DFT results

rhombohedral GeTe (R3m), polar rhombohedral structure, in uniaxial strain normal to (10-10), lateral lattice held; r2SCAN (remark: on a k-mesh that may miss the band edges); calculated bandgap under a tensile strain of 0%: 0.59 eV; calculated bandgap under a tensile strain of 1.2%: 0.57 eV; calculated bandgap under a tensile strain of 2.1%: 0.58 eV; calculated bandgap under a tensile strain of 2.6%: 0.58 eV; calculated bandgap under a tensile strain of 3%: 0.60 eV; calculated bandgap under a tensile strain of 3.4%: 0.64 eV
low-density amorphous structure of InGaZnO4 at 5.53 grams per cubic centimetre, Ga atom (bonded to 4 O; 3.80 Å from the defect) at interstitial H (charge +1; as a hydroxyl; nearest metals In at 2.7 Å, In at 2.8 Å, In at 3.0 Å, Ga at 3.2 Å and Ga at 3.3 Å); r2SCAN (remark: such values missed their lab check; a learned potential made the glass; includes a lasting rearrangement of the glass); ⁷¹Ga quadrupole coupling constant (C_Q): 14.4 MHz; η (EFG): 0.12
S-site-doped 2H-MoS2 (P63/mmc) with an atomic ratio P/(S + P) of 1.56% (5.8×10²⁰ cm⁻³), layered bulk, periodic dopants (q = 0), undoped r2SCAN+rVV10 cell, w/o SOC; LAK on r²SCAN+rVV10 geometries (remark: the same calculation in HSE06 missed its lab check); hole effective mass from the plasma frequency: 0.884 m_e; unscreened plasma energy ħω_p: 0.948 eV
aqueous-phase oxidation of SiF3-SiH3 (a model cluster for silicon) by HO2⁻ at the Si-Si bond, microsolvated by 3 additional H2O, c(etchant) = 1 mol/L, oxidation in multiple steps; ωB97M-V/SMD//B3LYP-D4 (remark: this method missed its lab check); relative electronic energy of intermediate 3 (adduct, separated reactants as zero): -119.7 kJ/mol; electronic energy of the fourth transition state relative to the separated reactants (Si-O forms, Si-Si breaks, O-O breaks and H transfer): -70.7 kJ/mol
perovskite SrZrO3 supercell of 8 formula units with 1 Zr replaced by Ga and 1 H added interstitially, lowest-energy configuration found, zero stress, space group P1, pseudocubic axes with a ≤ b ≤ c; PBEsol (remark: not checked against measurements; the cell is polar, so this may be a frozen ferroelectric's response; includes local shifts around the defects); polarization estimated from nominal ionic charges: 1.4 μC/cm²
V_O near the orthorhombic Hf0.5Zr0.5O2(100)/amorphous Al2O3 interface, interface 1, depth 4.2 Å into a-Al2O3, 3 aluminum neighbors; r2SCAN (remark: one site in one model; not converged with the cell's size; a lower structure may be missing; the same calculation in HSE06 missed its lab check); effective correlation energy U (negative for negative-U behavior), charge state +1: -0.12 eV
amorphous InZnO_x (In/Zn = 1/2), O atom (bonded to 1 In and 3 Zn; 2.96 Å from the defect) at an O vacancy holding one H (charge +1; as H on metal; the missing O was bonded to 2 In and 1 Zn; nearest metals Zn at 1.8 Å, In at 2.0 Å, In at 2.3 Å, In at 3.2 Å and Zn at 3.5 Å); HSE06 on r²SCAN geometries (remark: such values missed their lab check; a learned potential made the glass); oxygen-17 quadrupolar coupling C_Q: 3.06 MHz
H_i near the interfaces of ZrO2 with a SiO2 interlayer on Si(001), interface 3, second contact of SiO2 with ZrO2, 2.7 Å into a-SiO2, charge +1: bonded to 1 O, charge -1: bonded to 1 Si; r2SCAN (remark: one site in one model; shallow levels aren't counted); stable defect charge at EF − EV = 0, with EV that of Si: 1 e; stable charge state at the Si CBM: -1 e
amorphous InZnO_x (In/Zn = 2/1), O atom (bonded to 3 In and 1 Zn; 3.07 Å from the defect) at interstitial H (charge -1; as a hydroxyl; nearest metals Zn at 2.4 Å, In at 2.8 Å, In at 2.9 Å, In at 3.0 Å and In at 3.1 Å); r2SCAN (remark: such values missed their lab check; a learned potential made the glass; metals trap two of the electrons, and in HSE06 such forms are almost never as stable as charge +1); oxygen-17 quadrupolar coupling C_Q: 2.06 MHz; η (EFG): 0.32
clean Mo(110) surface, band of the antisymmetric N-C stretch of CH bonded to two C and N (mixed with the rock of CH3 bonded to C; C-C stretch of CH3 bonded to C; one mode per cell) at the reacting site after the step SiH3(NiPr2) → SiH3* + NiPr2*, in-plane cell area of 1.1 nm²; PBEsol (remark: not checked against measurements; the product may have lower forms); infrared band strength per cell for out-of-plane polarisation: 0.0 km/mol
O2 dissociation (O2* → 2 O*) on Ir(111) with 1.2 preadsorbed Cp ligands per nm², in-plane cell area 1.61 nm²; harmonic transition-state theory on RPBE//rev-vdW-DF2 (remark: any barrier to entering the layer is left out); log10 of the reactive sticking probability at 300 °C, assuming no blocking by the layer: 0.0
nonstoichiometric perovskite SrZrO3 missing 1 Zr and 2 O per 8-formula-unit supercell, relaxed to zero stress, lowest-energy configuration sampled, SG P1; r²SCAN+rVV10 (remark: not checked against measurements; the perovskite cell is partly reconstructed); effective coordination number (ECN) of zirconium: 5.4; maximum zirconium offset with respect to its site in the ideal structure: 0.96 Å; maximum oxygen offset with respect to its site in the ideal structure: 2.07 Å